First-principles data

## Ba2 Bi2 O2 S2 Te1 (C2/m, No. 12)
DFT-PBEsol results
average high-frequency dielectric constant: 8.958
polarization-averaged long-wavelength refractive index: 2.993

## As1 Ga2 In2 N3 (Pmm2, No. 25), under biaxial strain of +3.6% in the (010) plane
HSE03 results
near-Fermi-level density of states (DOS, window half-width ≈ 0.2 eV): 0.102 states/eV per atom
energy relative to the unstrained structure: 28.60 meV/atom
average in-plane stress (tensile positive): 7.635 GPa

## PbSnSSe (R3m), -0.8% uniaxial strain along [1-100]
DFT (LDA) results
V/N: 25.3 Å3/atom

## cubic Laves phase TiCo2, +5.4% [001]/[110] shear strain
MEAM (force field) results
lowest zone-centre optic mode frequency (negative when imaginary): 90.20 cm^-1

## Au1 Pd5 (P4/mmm, No. 123)
PET-OMat-S (machine-learned potential) results
elastic stiffness coefficient c44: 60.36 GPa
polycrystalline Poisson's ratio ν (Hill average): 0.393
longitudinal acoustic velocity (polycrystalline average): 3.997 km s⁻¹
v_t (polycrystal): 1.679 km s⁻¹
Θ_D (elastic): 225.6 K

## BaPdSiGe2 (I4mm)
DFT-PBEsol results
electron-phonon resistivity at 300 K: 17.9 μΩ-cm

## Ge5 Sn3 (Cm, No. 8)
DFT-HSE06 results
near-Fermi-level density of states (DOS, window half-width ≈ 0.4 eV): 0.036 states/eV per atom

## Al1 Au2 In1 Se4 (I-4, No. 82)
optB86b-vdW results
remark: doubtful: it includes the strain energy of another functional's geometry
ΔH_f: -0.33 eV/atom